Simulation summary

## Ti8Ir2Ga (C2/m), (110) surface, 12.3 Å film
EV93 results
calculated band gap: 0.00 eV

## ScRhAu2 (I-4m2)
HSE06 results
calculated band gap: 0.00 eV